Computed values

When a neutral vacant Sc site (next to 3 Rh, 1 Sc and 12 Zn) in Sc3RhZn8 in Cm, #8 (supercell of 36 atoms) is calculated with r2SCAN, the avg. 1NN radial relaxation around the defect (+ outward, − inward) is -0.003 angstrom and the largest displacement of a host atom is 0.141 angstrom.
When Co substituting for Si in NiSi2 in Fm-3m (1 in 32) is calculated with r2SCAN, the a is 5.366 angstrom and the lattice volume change on a per-atom basis is -0.776 %.